La4ZnSi (No. 216); DFT-r2SCAN; Si 3p orbital occupancy per atom 2.9; centroid of the occupied Si 3p PDOS (EF = 0) -1.78 eV
C15H17CuN5O (No. 4); r2SCAN+rVV10; mean Bader basin volume V_Bader of Cu 11.4 Å3; mean Bader basin volume V_Bader of C 10.0 Å3; mean Bader basin volume V_Bader of O 15.2 Å3; mean Bader basin volume V_Bader of N 12.7 Å3; mean Bader basin volume V_Bader of H 6.3 Å3